Q: What does LDA give for ordered Ba₀.₅Sr₀.₅NiZnGe₂ (C222)?
A: The electronic DOS in a window of about ±0.4 eV centered on the Fermi energy is 0.484 states/eV per atom and the mixing energy relative to SrNiZnGe₂ and BaNiZnGe₂ in the I4̄m2 structure is 5.734 meV per atom.

Task: estimate the HSE06 result for Ti_Mn⁰ in RuMnTiSi (F4̄3m) (periodic cell with 32 atoms).
Answer: electronic DOS in a window of about ±0.4 eV centered on the Fermi energy 0.175 states/eV per atom, spin polarisation near the Fermi level -90.63 %, net magnetic moment of the simulation cell (spin only) 5 μ_B and maximum spin magnetic moment on a single atom 1.310 μ_B

Q: What does LDA give for Hg₂Ca₃As₃P (Cm)?
A: The electronic DOS in a window of about ±0.4 eV centered on the Fermi energy is 0.132 states/eV per atom.

Task: estimate the optB88-vdW result for Ag substituting for Au in LaYAuZn (F-43m) (1 in 8).
Answer: electronic DOS in a window of about ±0.4 eV centered on the Fermi energy 0.973 states/eV per atom